When a single Ir adatom at a close-packed step of Ag(100) is calculated with DFT-PBEsol (remark: the same calculation in r2SCAN+rVV10 missed its lab check on barriers; the adatom is metastable, as it's lower once it enters or rearranges the surface), the terrace migration energy for hopping, upper terrace is 1.308 eV, the activation energy for adatom hopping along the foot of the step is 0.725 eV, the step-edge crossing barrier for a downward hop, referenced to the adatom at the upper edge is 1.768 eV, the Ehrlich–Schwöbel barrier via hopping (saddle-point energy at the step minus that on the terrace) is 0.487 eV, the activation energy for step descent via the exchange mechanism, starting at the upper edge is 0.335 eV and the Ehrlich–Schwöbel barrier via atomic exchange (saddle-point energy at the step minus that on the terrace) is -0.947 eV.

We ran DFT-PBEsol on one Ru adatom at the triangular-microfaceted B step of the Au(111) surface (remark: the same calculation in r2SCAN+rVV10 missed its lab check on barriers; the adatom is metastable, as it's lower once it enters or rearranges the surface) and found that its terrace migration energy for hopping, upper terrace is 0.114 eV, its activation energy for adatom hopping along the foot of the step is 0.638 eV, its step-edge crossing barrier for a downward hop, referenced to the adatom at the upper edge is 0.582 eV, its Ehrlich–Schwöbel barrier via hopping (saddle-point energy at the step minus that on the terrace) is 0.362 eV, its activation energy for step descent via the exchange mechanism, starting at the upper edge is 0.030 eV and its Ehrlich–Schwöbel barrier via atomic exchange (saddle-point energy at the step minus that on the terrace) is -0.191 eV.

When a single Zr adatom at a close-packed step on the Pt(100) surface is calculated with DFT-PBEsol (remark: the same calculation in r2SCAN+rVV10 missed its lab check on barriers; the adatom is metastable, as it's lower once it enters or rearranges the surface), the terrace migration energy for hopping, upper terrace is 1.411 eV, the activation energy for adatom hopping along the foot of the step is 0.844 eV, the step-edge crossing barrier for a downward hop, referenced to the adatom at the upper edge is 1.770 eV, the Ehrlich–Schwöbel barrier via hopping (saddle-point energy at the step minus that on the terrace) is 0.679 eV, the activation energy for step descent via the exchange mechanism, starting at the upper edge is 0.548 eV and the Ehrlich–Schwöbel barrier via atomic exchange (saddle-point energy at the step minus that on the terrace) is -0.543 eV.

We ran RPBE on a single Mg adatom at a B step (with a triangular microfacet) of Al(111) (remark: the same calculation in r2SCAN+rVV10 missed its lab check on barriers) and found that its terrace migration energy for hopping, upper terrace is 0.056 eV, its activation energy for adatom hopping along the foot of the step is 0.250 eV, its step-edge crossing barrier for a downward hop, referenced to the adatom at the upper edge is 0.076 eV, its Ehrlich–Schwöbel barrier via hopping (saddle-point energy at the step minus that on the terrace) is 0.092 eV, its activation energy for step descent via the exchange mechanism, starting at the upper edge is 0.041 eV and its Ehrlich–Schwöbel barrier via atomic exchange (saddle-point energy at the step minus that on the terrace) is 0.057 eV.

When a single Zr adatom at a close-packed step of fcc Co(100) is calculated with RPBE (remark: the same calculation in r2SCAN+rVV10 missed its lab check on barriers), the terrace migration energy for hopping, upper terrace is 0.349 eV, the activation energy for adatom hopping along the foot of the step is 0.152 eV, the step-edge crossing barrier for a downward hop, referenced to the adatom at the upper edge is 0.984 eV, the Ehrlich–Schwöbel barrier via hopping (saddle-point energy at the step minus that on the terrace) is 0.761 eV, the activation energy for step descent via the exchange mechanism, starting at the upper edge is 0.484 eV and the Ehrlich–Schwöbel barrier via atomic exchange (saddle-point energy at the step minus that on the terrace) is 0.261 eV.

When a single Al adatom at a close-packed step on the Rh(100) surface is calculated with r2SCAN+rVV10 (remark: this method missed its lab check on barriers; the program warned about an electronic state; the slab's magnetism may be an artefact), the terrace migration energy for hopping, upper terrace is 1.040 eV, the activation energy for adatom hopping along the foot of the step is 0.690 eV, the step-edge crossing barrier for a downward hop, referenced to the adatom at the upper edge is 1.333 eV, the Ehrlich–Schwöbel barrier via hopping (saddle-point energy at the step minus that on the terrace) is 0.420 eV, the activation energy for step descent via the exchange mechanism, starting at the upper edge is 1.070 eV and the Ehrlich–Schwöbel barrier via atomic exchange (saddle-point energy at the step minus that on the terrace) is 0.156 eV.

We ran RPBE on one Mo adatom at the triangular-microfaceted B step of the Cu(111) surface (remark: the same calculation in r2SCAN+rVV10 missed its lab check on barriers; the adatom is metastable, as it's lower once it enters or rearranges the surface) and found that its terrace migration energy for hopping, upper terrace is 0.012 eV.

When a single Ni adatom at a close-packed step on the Ir(100) surface is calculated with RPBE (remark: the same calculation in r2SCAN+rVV10 missed its lab check on barriers; functionals disagree on its spin), the terrace migration energy for hopping, upper terrace is 0.776 eV, the activation energy for adatom hopping along the foot of the step is 0.706 eV, the step-edge crossing barrier for a downward hop, referenced to the adatom at the upper edge is 0.975 eV, the Ehrlich–Schwöbel barrier via hopping (saddle-point energy at the step minus that on the terrace) is 0.181 eV, the activation energy for step descent via the exchange mechanism, starting at the upper edge is 1.558 eV and the Ehrlich–Schwöbel barrier via atomic exchange (saddle-point energy at the step minus that on the terrace) is 0.764 eV.

When a single Mg adatom at a close-packed step of Nb(110) is calculated with r2SCAN+rVV10 (remark: this method missed its lab check on barriers; the program warned about an electronic state; the slab's magnetism may be an artefact), the terrace migration energy for hopping, upper terrace is 0.084 eV, the step-edge crossing barrier for a downward hop, referenced to the adatom at the upper edge is 0.555 eV, the Ehrlich–Schwöbel barrier via hopping (saddle-point energy at the step minus that on the terrace) is 0.583 eV, the activation energy for step descent via the exchange mechanism, starting at the upper edge is 1.034 eV and the Ehrlich–Schwöbel barrier via atomic exchange (saddle-point energy at the step minus that on the terrace) is 1.061 eV.

When a single Mo adatom at a close-packed step of V(110) is calculated with r2SCAN+rVV10 (remark: this method missed its lab check on barriers; the adatom is metastable, as it's lower once it enters or rearranges the surface), the terrace migration energy for hopping, upper terrace is 0.202 eV, the step-edge crossing barrier for a downward hop, referenced to the adatom at the upper edge is 1.901 eV, the Ehrlich–Schwöbel barrier via hopping (saddle-point energy at the step minus that on the terrace) is 1.959 eV, the activation energy for step descent via the exchange mechanism, starting at the upper edge is 0.155 eV and the Ehrlich–Schwöbel barrier via atomic exchange (saddle-point energy at the step minus that on the terrace) is 0.213 eV.

We ran RPBE on the isolated Fe adatom on Zn(0001) at an A step (square microfacet) (remark: the same calculation in r2SCAN+rVV10 missed its lab check on barriers; the adatom is metastable, as it's lower once it enters or rearranges the surface; it may sink or react before it hops; probably depends on the cell's size) and found that its terrace migration energy for hopping, upper terrace is 0.001 eV.